Compound, Symmetry, observed, Functional, Remark, E_form [eV/atom]
trigonal NiPt2Si6, No. 164, -, mBEEF, -, -0.37
cubic CMg2Rh6, No. 225, -, HSE, -, -0.39
Sr3Ag2Mg2P4, P-3m1, -, rMS-RPBEl, doubtful: it includes the strain energy of another functional's geometry, -0.86
tetragonal IrO2, No. 136, formation enthalpy -240.2 kJ/mol, HSE, doubtful: it includes the strain energy of another functional's geometry, -0.76
trigonal CMo2, No. 164, "CMo2 (hexagonal, P63/mmc): formation enthalpy -11 kcal/mol", LDA, doubtful: it includes the strain energy of another functional's geometry, -0.12
NiZnSi, P42/mmc, -, AM05, -, -0.19
cubic Na3NbSe4, No. 217, -, r²SCAN, -, -1.16
triclinic Au4BrI3S4, No. 1, -, PET-MAD-S 1.6+D3(BJ) (machine-learned potential), -, -0.20
orthorhombic NbNi2, No. 63, -, MACE-MPA-0 (machine-learned potential), -, -0.26
HfRhPdSn, F-43m, -, LDA, -, -0.75
orthorhombic Ca2NiPdZn, No. 44, -, GGA-PBEsol, -, -0.44
cubic In2YZr, No. 225, -, GGA-PBEsol, -, -0.34
hexagonal ReTe2, No. 187, -, vdW-DF-cx, doubtful: it includes the strain energy of another functional's geometry, 0.23
Zr4CN3, P2/m, -, MACE-MPA-0 (machine-learned potential), -, -1.48
tetragonal CuHfPdPt, No. 119, -, BEEF-vdW, -, -0.74
monoclinic BInN4Sc2, No. 6, -, HSE, -, -0.85
monoclinic Al2CdGa2O8Zn, No. 12, -, MACE-MPA-0 (machine-learned potential), -, -2.12
monoclinic AsIn5N2PSb, No. 8, -, HSE, -, 0.05
tetragonal CdMg6Zn, No. 139, -, HSE, doubtful: it includes the strain energy of another functional's geometry, -0.01
tetragonal BaCuInSi2, No. 119, -, GGA-PBEsol, -, -0.25
tetragonal Au2HfIr, No. 123, -, GGA-PBEsol, -, -0.41
orthorhombic B4Co2Ta, No. 71, -, PET-OMat-S (machine-learned potential), -, -0.50
rhombohedral GaS, No. 160, "GaS (P63/mmc): formation enthalpy -46.4 kcal/mol (298 K, combustion calorimetry)", r²SCAN+rVV10, doubtful: it includes the strain energy of another functional's geometry, -0.82
cubic BiLiMgPt, No. 216, -, GGA-PBEsol, -, -0.48